Simulation summary

1. tetragonal GaV<sub>2</sub>O<sub>4</sub> in I4<sub>1</sub>/amd, no. 141: r2SCAN+U atomic volume 10 A^3/atom
2. orthorhombic LiCaBi in Pnma, no. 62: HSE06 atomic volume 26 A^3/atom